DFT results

With r2SCAN, we obtain for Y4AlO6(AsO4) (space group Cc) a rigidity modulus of 53 GPa and a modulus of elasticity of 131 GPa.

Calculations on La4GaTe3 (space group Pm-3m) with r2SCAN+rVV10 yield a total magnetic moment per atom of 0.00 μB/atom.

Calculations on RuMg3O4 (space group I-43m, cubic) with r2SCAN yield a total magnetic moment per atom of 0.00 μB/atom.

Calculations on Ta2TiN4 (space group R-3m, rhombohedral) with r2SCAN yield an incompressibility of 325 GPa.

With r2SCAN, we obtain for Rb2ZnSiTe4 (space group I-42m) a total magnetic moment per atom of 0.00 μB/atom.

With r2SCAN, we obtain for the (001) surface of ZnNb35O36 (space group Pmmm) a surface energy σ of 1.04 J m⁻².

With band alignment in G0W0 (on r2SCAN's bands), we obtain for a (111)-oriented surface of AlBa3O3NH2 (space group Cmce, orthorhombic) (remark: about 1.0 eV less on a face of like energy) an ionisation energy of the most stable surface (G₀W₀) of 5.45 eV and an electron affinity χ at the G_0W_0 level of 0.27 eV.

With r2SCAN, we obtain for AlAuPd6 (space group Cmcm, orthorhombic) an incompressibility of 174 GPa.

With r2SCAN, we obtain for a (111)-oriented surface of RuAg23LiSb7O32 (space group C2, monoclinic) (remark: perhaps lowered by a distortion) a surface energy σ of 0.82 J m⁻².

Calculations on a (112)-oriented surface of MoMgB4 (space group Immm, orthorhombic) (slab: large) with r2SCAN yield an E_ads(H) from r2SCAN of -0.97 eV, an E_ads(N) from r2SCAN of -1.07 eV and a r2SCAN-calculated ΔΔE_ads(H − N) of 0.10 eV.

Calculations on V7La23BaBO48 (space group Pm, monoclinic) with HSE06 yield a ΔE_f of -3.30 eV/atom.

With r2SCAN, we obtain for ZnTa4 (space group P2_1/m, monoclinic) a rigidity modulus of 56 GPa and a modulus of elasticity of 151 GPa.

Calculations on a (10-1)-oriented surface of ordered TiGe0.5Si1.5 (space group C2, monoclinic) with r2SCAN yield a surface energy σ of 1.81 J m⁻².

Calculations on the (100) surface of LaSI (space group Pbca) with r2SCAN yield an ionization potential (IP) of 6.50 eV.

With r2SCAN, we obtain for Th4Al3Y10N12 (space group P-3m1, trigonal) a total magnetic moment per atom of 0.00 μB/atom.

Calculations on Ca3Ba2Si2N6 (space group C2/m, monoclinic) with r2SCAN yield a mean atomic volume of 16.7 Å3/atom.